Computed values

crystal & symmetry & method & result \\
\hline
NaNpTaO6 & No. 163 & r²SCAN shifted to the HSE06 gap & static index of refraction (electronic only) 2.02; electronic part of the relative permittivity (εel) 4.09; n(589 nm) 2.08; zero-frequency electronic birefringence Δn(0) 0.285; optical anisotropy Δn (589 nm) 0.317; Abbe number 26 \\
NdMgSn & No. 139 & DFT (r2SCAN) & bare Drude plasma energy 2.93 eV; minimum principal-axis bare plasma energy ħω_p,min 2.06 eV; first (lowest) plasmon energy 13.05 eV; solar absorptance of an opaque sample 52 %; T_lum (film thickness 10 nm) 30 %; hyperbolic window width 0.00 eV \\
Cu6CoO8 & No. 225 & r²SCAN+U & shortest Cu–O bond length 1.89 angstrom; shortest Co–O bond length 2.19 angstrom \\
Rb2CuCoBr6 & No. 2 & r²SCAN+U+rVV10 & Cu local moment -0.43 Bohr magnetons; Co local moment 2.58 Bohr magnetons \\